Calculated properties

We ran SevenNet-l3i5 (machine-learned potential) on a neutral Ba vacancy (5-fold site) in Ba₄Ag₂Ga (No. 166) (28-site supercell, all Δμ = 0 relative to the elemental phases) and found that its E_f is 1.02 eV.
When neutral Ag on the Mg site (site 2 of 2) in Mg₃AgIn₁₂ (No. 123) (32-site supercell, all Δμ = 0 relative to the elemental phases) is calculated with PET-OMat-S (machine-learned potential), the E_f is 0.39 eV.
We ran r2SCAN on a neutral N vacancy (site 5 of 8) in InAl₇N₈ (No. 6) (32-site supercell, all Δμ = 0 relative to the elemental phases) and found that its E_f is 6.18 eV.
When a neutral Ge vacancy in Ba4GeP (P4/mmm) (24-atom cell, from the pure elements) is calculated with PBEsol, the E_f is 2.11 eV.
We ran rVV10 on a neutral Zr vacancy in ZrSnS₃Se (No. 8) (36-site supercell, all Δμ = 0 relative to the elemental phases) and found that its E_f is 6.28 eV.
We ran PBEsol on a neutral Se interstitial in Cd₈Se₇Te (No. 6) (32-site supercell, all Δμ = 0 relative to the elemental phases) and found that its E_f is 1.35 eV.
When a neutral Sb-on-Al antisite in Hf2Pt2AlSb (Fdd2) (24-atom cell, from the pure elements) is calculated with SevenNet-0 (machine-learned potential), the E_f is 0.29 eV.
When a neutral Nb vacancy in Ba₄ScNb₃O₁₂ (No. 229) (40-site supercell, all Δμ = 0 relative to the elemental phases) is calculated with HSE06 (remark: doubtful: it includes the strain energy of another functional's geometry), the E_f is 5.58 eV.